{"formula": "MnS2", "sg": "R-3m", "case": "+2.4% biaxial strain in the (0001) plane", "xc": "r²SCAN+rVV10", "lowest ω_opt(Γ) (< 0 if imaginary) [cm-1]": 255.9}
{"formula": "ordered Sn0.5Si0.5O2", "sg": "I-4", "case": "+4.5% biaxial strain in the (001) plane", "xc": "r²SCAN", "remark": "without LO-TO splitting", "top zone-centre optical mode [cm-1]": 982}
{"formula": "ScMoCr4", "sg": "F-43m", "xc": "HISS", "K0 [GPa]": 248}
{"formula": "ordered ZnSe0.625Te0.375", "sg": "P3m1", "xc": "HSE", "calculated minimum direct band gap [eV]": 1.448}